DFT results

At the r2SCAN level, Li$_7$Ni$_3$ (C2/m, monoclinic) shows an average Li-site bond length (12 nearest neighbors) of 2.669 Å.